Simulation summary

diamond (carbon), defect pair of H at an interstitial site and a Be substitutional, charge 0, spin 1/2, about Cs symmetry, nucleus: C with 3 C at 1.50 to 1.51 Å, 1 H at 1.65 Å and 1 Be at 1.80 Å, with the most spin by PBEsol on HSE06 geometries (remark: probably depends on the cell's size) -> isotropic ¹³C hyperfine coupling constant 30.2 MHz, ¹³C anisotropic hyperfine parameter b (A∥ = a + 2b) 22.1 MHz, Voronoi spin population of the atom 0.171 electrons
4H-carborundum, defect pair of vanadium replacing Si and Ga replacing Si, 4H polytype, charge -1, spin 1/2, on the hexagonal site of Si and the quasi-cubic site of Si, about Cs symmetry, nucleus: C with 2 Si at 1.84 Å, 1 V at 1.92 Å and 1 Ga at 2.02 Å, 1.92 Å from the atom with the most spin by DFT-HSE06 -> isotropic ¹³C hyperfine coupling constant -23.6 MHz, ¹³C anisotropic hyperfine parameter b (A∥ = a + 2b) -2.01 MHz, Voronoi spin population of the atom -0.028 electrons, atomic s spin population ρ_s (PAW sphere) -0.004 electrons, spin-up minus spin-down p occupation in the atom's PAW sphere -0.025 electrons